c-boron nitride, H in an interstitial position complexed with a C atom occupying a B lattice site, charge -1, spin 1/2, about Cs symmetry, nucleus: B with 4 N at 1.48 to 1.58 Å, 2.8 Å from the atom with the most spin, mean of 2 alike | HSE (remark: this charge is never the stable one) | ¹¹B quadrupolar coupling constant CQ -0.91 MHz | asymmetry of the EFG tensor 0.24 | net spin within the atom's Voronoi cell 0.008 electrons | s-orbital spin population in the atom's PAW sphere -0.002 electrons | site-projected net spin of p character (PAW sphere) -0.001 electrons
carbon in Fd-3m, #227, substitutional B atom complexed with a substitutional Al atom, charge +1, spin 1/2, about Cs symmetry, nucleus: B with 3 C at 1.53 Å and 1 Al at 1.92 Å, part of the defect, 3.13 Å from the atom with the most spin | HSE (remark: probably depends on the cell's size) | ¹¹B quadrupolar coupling constant CQ 4.42 MHz | asymmetry of the EFG tensor 0.04 | net spin within the atom's Voronoi cell 0.004 electrons | s-orbital spin population in the atom's PAW sphere -0.001 electrons | site-projected net spin of p character (PAW sphere) 0.005 electrons
wurtzite AlN in P63mc, B on Al's site next to Mg on Al's site, charge 0, spin 1/2, about Cs symmetry, nucleus: B with 3 N at 1.47 to 1.54 Å, part of the defect, 2.77 Å from the atom with the most spin | r2SCAN on HSE06 geometries | ¹¹B quadrupolar coupling constant CQ 3.57 MHz | net spin within the atom's Voronoi cell -0.002 electrons